DFT results

Q: What does LAK on r2SCAN geometries give for an O atom (bonded to 1 In and 3 Zn; 3.42 Å from the defect) at an O vacancy holding one H (charge +1; as H on metal; the missing O was bonded to 1 In, 1 Ga and 2 Zn; nearest metals In at 2.0 Å, Zn at 2.3 Å, Zn at 2.4 Å, Ga at 2.7 Å and Zn at 3.5 Å) in amorphous indium gallium zinc oxide with an atomic ratio of In:Ga:Zn = 1:1:2 (remark: such values missed their lab check; a learned potential made the glass; includes a lasting rearrangement of the glass)?
A: The NQCC C_Q for ¹⁷O is -3.04 MHz.

Q: What does r2SCAN with semicore states give for an O atom (bonded to 1 In and 2 Ga at 1.88 to 2.13 Å) in amorphous In-Ga-Zn oxide (In:Ga:Zn = 2:2:1) (defect-free, quenched sample 1) (remark: such values missed their lab check; a learned potential made the glass)?
A: The NQCC C_Q for ¹⁷O is 5.14 MHz.

Q: What does LAK on r2SCAN geometries give for an O atom (bonded to 1 In and 3 Zn; 2.86 Å from the defect) at an O vacancy holding one H (charge +1; as H on metal; the missing O was bonded to 4 Zn; nearest metals Zn at 2.1 Å, Zn at 2.3 Å, Zn at 2.4 Å, Zn at 2.6 Å and Zn at 3.3 Å) in amorphous indium gallium zinc oxide with an atomic ratio of In:Ga:Zn = 1:1:4 (remark: such values missed their lab check; a learned potential made the glass; includes a lasting rearrangement of the glass)?
A: The NQCC C_Q for ¹⁷O is 2.16 MHz.

Q: What does r²SCAN give for an O atom (bonded to 1 In, 1 Ga and 2 Zn; 3.93 Å from the defect) at interstitial H (charge -1; as a hydroxyl; nearest metals Zn at 2.4 Å, In at 2.5 Å, Zn at 2.7 Å, Zn at 2.7 Å and In at 2.9 Å) in amorphous In-Ga-Zn oxide (In:Ga:Zn = 2:1:2) (remark: such values missed their lab check; a learned potential made the glass; metals trap two of the electrons, and in HSE06 such forms are almost never as stable as charge +1; includes a lasting rearrangement of the glass)?
A: The NQCC C_Q for ¹⁷O is 1.23 MHz and the η<sub>Q</sub> is 0.61.

Q: What does r²SCAN give for an O atom (bonded to 1 In, 1 Ga and 1 Zn; 2.91 Å from the defect) at interstitial H (charge +1; as a hydroxyl; nearest metals Ga at 2.4 Å, In at 2.6 Å, In at 2.6 Å, Zn at 2.7 Å and In at 2.8 Å) in amorphous indium gallium zinc oxide with an atomic ratio of In:Ga:Zn = 3:1:2 (remark: such values missed their lab check; a learned potential made the glass)?
A: The NQCC C_Q for ¹⁷O is -3.12 MHz and the η<sub>Q</sub> is 0.75.

Task: estimate the LAK on r2SCAN geometries result for an O atom (bonded to 2 Ga and 1 Zn at 1.81 to 1.89 Å) in amorphous indium gallium zinc oxide with an atomic ratio of In:Ga:Zn = 1:4:1 (defect-free quenched configuration #1) (remark: such values missed their lab check; a learned potential made the glass).
Answer: NQCC C_Q for ¹⁷O 5.38 MHz

Q: What does r²SCAN give for an O atom (bonded to 1 In and 2 Ga; 2.73 Å from the defect) at an O vacancy holding one H (charge -1; as H on metal; the missing O was bonded to 1 In, 2 Ga and 1 Zn; nearest metals Zn at 1.8 Å, Ga at 2.2 Å, Ga at 2.4 Å, In at 2.5 Å and Ga at 2.9 Å) in amorphous InGaZnO4 (remark: such values missed their lab check; a learned potential made the glass; it may ionize in a larger cell; metals trap two of the electrons, and in HSE06 such forms are almost never as stable as charge +1; includes a lasting rearrangement of the glass)?
A: The NQCC C_Q for ¹⁷O is 5.06 MHz and the η<sub>Q</sub> is 0.23.

Q: What does r²SCAN give for an O atom (bonded to 2 In and 1 Zn; 3.81 Å from the defect) at an O vacancy holding one H (charge +1; as H on metal; the missing O was bonded to 2 In and 2 Zn; nearest metals Zn at 1.8 Å, Zn at 2.0 Å, In at 2.3 Å, In at 2.6 Å and Ga at 3.4 Å) in amorphous indium gallium zinc oxide with an atomic ratio of In:Ga:Zn = 2:1:1 (remark: such values missed their lab check; a learned potential made the glass)?
A: The NQCC C_Q for ¹⁷O is 2.35 MHz and the η<sub>Q</sub> is 0.74.

Q: What does LAK on r2SCAN geometries give for an O atom (bonded to 3 In and 1 Ga; 3.48 Å from the defect) at interstitial H (charge +1; as a hydroxyl; nearest metals Zn at 2.5 Å, In at 2.6 Å, Ga at 2.6 Å, In at 2.7 Å and In at 3.0 Å) in amorphous indium gallium zinc oxide with an atomic ratio of In:Ga:Zn = 4:1:1 (remark: such values missed their lab check; a learned potential made the glass)?
A: The NQCC C_Q for ¹⁷O is -1.54 MHz.

Task: estimate the HSE06 on r2SCAN geometries result for an O atom (bonded to 2 Ga and 1 Zn at 1.87 to 2.04 Å) in amorphous indium gallium zinc oxide with an atomic ratio of In:Ga:Zn = 1:3:2 (defect-free quenched configuration #2) (remark: such values missed their lab check; a learned potential made the glass).
Answer: NQCC C_Q for ¹⁷O 5.61 MHz

Q: What does LAK on r2SCAN geometries give for an O atom (bonded to 2 Ga and 2 Zn; 2.66 Å from the defect) at an O vacancy holding two H (charge 0; as two H on metals; the missing O was bonded to 2 Ga and 2 Zn; nearest metals Zn at 1.8 Å, Ga at 2.0 Å, Ga at 2.1 Å, Zn at 2.3 Å and Ga at 3.3 Å) in a-GaZnO (Ga:Zn = 5:1) (remark: such values missed their lab check; a learned potential made the glass)?
A: The NQCC C_Q for ¹⁷O is -3.13 MHz.

Task: estimate the r²SCAN result for an O atom (bonded to 3 Ga; 3.47 Å from the defect) at interstitial H (charge -1; as H on metal; nearest metals Ga at 1.6 Å, Ga at 2.6 Å, Ga at 3.1 Å, Ga at 3.2 Å and Ga at 3.3 Å) in a-InGaO (In:Ga = 1:5) (remark: such values missed their lab check; a learned potential made the glass; usually not the lowest form at this charge).
Answer: NQCC C_Q for ¹⁷O -4.40 MHz and η<sub>Q</sub> 0.88

Q: What does HSE06 on r2SCAN geometries give for an O atom (bonded to 4 In; 3.12 Å from the defect) at an O vacancy (charge +2; the missing O was bonded to 3 In; nearest metals In at 2.4 Å, In at 2.6 Å, In at 2.8 Å, In at 3.8 Å and In at 3.9 Å) in amorphous In<sub>2</sub>O<sub>3</sub> (remark: such values missed their lab check; a learned potential made the glass)?
A: The NQCC C_Q for ¹⁷O is -4.07 MHz.

Q: What does LAK on r2SCAN geometries give for an O atom (bonded to 3 In; to 4 In without the defect; 2.19 Å from the defect) at an O vacancy (charge 0; the missing O was bonded to 3 In; nearest metals In at 1.3 Å, In at 1.9 Å, In at 2.5 Å, In at 3.6 Å and In at 3.6 Å) in amorphous indium gallium zinc oxide with an atomic ratio of In:Ga:Zn = 10:1:1 (remark: such values missed their lab check; a learned potential made the glass; includes a lasting rearrangement of the glass)?
A: The NQCC C_Q for ¹⁷O is 5.11 MHz.

Q: What does HSE06 on r2SCAN geometries give for an O atom (bonded to 2 In and 2 Zn at 2.01 to 2.17 Å) in amorphous indium gallium zinc oxide with an atomic ratio of In:Ga:Zn = 4:2:3 (defect-free quenched configuration #5) (remark: such values missed their lab check; a learned potential made the glass)?
A: The NQCC C_Q for ¹⁷O is 3.41 MHz.

Q: What does LAK on r2SCAN geometries give for an O atom (bonded to 1 In and 4 Zn at 2.00 to 2.34 Å) in a-InZnO (In:Zn = 1:3) (defect-free quenched configuration #2) (remark: such values missed their lab check; a learned potential made the glass)?
A: The NQCC C_Q for ¹⁷O is 2.40 MHz.

Q: What does LAK on r2SCAN geometries give for an O atom (bonded to 3 Ga; 3.42 Å from the defect) at an O vacancy holding one H (charge -1; as H on metal; the missing O was bonded to 3 Ga; nearest metals Ga at 1.7 Å, Ga at 1.8 Å, Ga at 2.5 Å, Ga at 3.0 Å and Ga at 3.7 Å) in amorphous Ga<sub>2</sub>O<sub>3</sub> (remark: such values missed their lab check; a learned potential made the glass; metals trap two of the electrons, and in HSE06 such forms are almost never as stable as charge +1)?
A: The NQCC C_Q for ¹⁷O is 3.62 MHz.

Q: What does HSE06 on r2SCAN geometries give for an O atom (bonded to 1 In and 2 Ga; 2.69 Å from the defect) at an O vacancy (charge 0; the missing O was bonded to 1 In, 2 Ga and 1 Zn; nearest metals Ga at 1.6 Å, In at 1.6 Å, Zn at 1.9 Å, Ga at 3.2 Å and Ga at 3.2 Å) in amorphous indium gallium zinc oxide with an atomic ratio of In:Ga:Zn = 1:2:1 (remark: such values missed their lab check; a learned potential made the glass; includes a lasting rearrangement of the glass)?
A: The NQCC C_Q for ¹⁷O is 5.59 MHz.

Q: What does r2SCAN with semicore states give for an O atom (bonded to 2 Ga and 1 Zn at 1.80 to 1.93 Å) in amorphous Ga-Zn oxide (Ga:Zn = 2:1) (defect-free, quenched sample 2) (remark: such values missed their lab check; a learned potential made the glass)?
A: The NQCC C_Q for ¹⁷O is 5.48 MHz.

Q: What does HSE06 on r2SCAN geometries give for an O atom (bonded to 2 In and 2 Zn at 2.01 to 2.23 Å) in a-InZnO (In:Zn = 1:1) (defect-free quenched configuration #2) (remark: such values missed their lab check; a learned potential made the glass)?
A: The NQCC C_Q for ¹⁷O is -3.43 MHz.

Q: What does r²SCAN give for an O atom (bonded to 4 In; 2.94 Å from the defect) at an O vacancy (charge 0; the missing O was bonded to 2 In and 2 Ga; nearest metals Ga at 1.8 Å, In at 1.9 Å, Ga at 2.2 Å, In at 2.7 Å and Ga at 3.3 Å) in a-InGaO (In:Ga = 3:1) (remark: such values missed their lab check; a learned potential made the glass; it may ionize in a larger cell)?
A: The NQCC C_Q for ¹⁷O is 1.63 MHz and the η<sub>Q</sub> is 0.37.

Q: What does r²SCAN give for an O atom (neighbours In at 2.10 Å (which has 6 O), In at 2.11 Å (6 O), Zn at 2.20 Å (4 O), Zn at 2.22 Å (4 O); 2.58 Å from the defect) at interstitial H (charge -1; as H on metal; nearest metals Zn at 1.7 Å, Zn at 1.8 Å, Zn at 1.9 Å, In at 3.3 Å and In at 3.3 Å) in amorphous indium gallium zinc oxide with an atomic ratio of In:Ga:Zn = 5:1:3 (remark: such values missed their lab check; a learned potential made the glass; usually not the lowest form at this charge; the sign means little, as η is near 1)?
A: The NQCC C_Q for ¹⁷O is -3.86 MHz and the η<sub>Q</sub> is 0.94.

Task: estimate the r²SCAN result for an O atom (bonded to 3 In and 1 Zn; 3.42 Å from the defect) at interstitial H (charge +1; as a hydroxyl; nearest metals In at 2.5 Å, Zn at 2.6 Å, In at 2.8 Å, In at 2.8 Å and Zn at 2.8 Å) in amorphous indium gallium zinc oxide with an atomic ratio of In:Ga:Zn = 3:1:1 (remark: such values missed their lab check; a learned potential made the glass; includes a lasting rearrangement of the glass).
Answer: NQCC C_Q for ¹⁷O 1.88 MHz and η<sub>Q</sub> 0.62

Q: What does HSE06 on r2SCAN geometries give for an O atom (of a hydroxyl; neighbours Ga at 1.91 Å (which has 5 O), Ga at 2.08 Å (5 O), In at 2.52 Å (6 O); H at 0.978 Å; 0.98 Å from the defect) at interstitial H (charge +1; as a hydroxyl; nearest metals Ga at 2.4 Å, In at 2.4 Å, Ga at 2.6 Å, Ga at 2.6 Å and In at 2.8 Å) in a-InGaO (In:Ga = 2:1) (remark: such values missed their lab check; a learned potential made the glass; includes a lasting rearrangement of the glass; the sign means little, as η is near 1)?
A: The NQCC C_Q for ¹⁷O is -4.78 MHz and the η<sub>Q</sub> is 0.97.

Q: What does LAK on r2SCAN geometries give for an O atom (bonded to 3 In and 1 Ga at 2.11 to 2.31 Å) in a-InGaO (In:Ga = 1:2) (defect-free quenched configuration #2) (remark: such values missed their lab check; a learned potential made the glass)?
A: The NQCC C_Q for ¹⁷O is -2.16 MHz.

Task: estimate the LAK on r2SCAN geometries result for an O atom (bonded to 3 Zn; 3.20 Å from the defect) at an O vacancy holding one H (charge -1; as H on metal; the missing O was bonded to 2 Ga and 2 Zn; nearest metals Ga at 1.5 Å, Ga at 1.6 Å, Zn at 1.9 Å, Zn at 2.4 Å and Zn at 2.9 Å) in a-GaZnO (Ga:Zn = 1:1) (remark: such values missed their lab check; a learned potential made the glass; metals trap two of the electrons, and in HSE06 such forms are almost never as stable as charge +1).
Answer: NQCC C_Q for ¹⁷O 3.81 MHz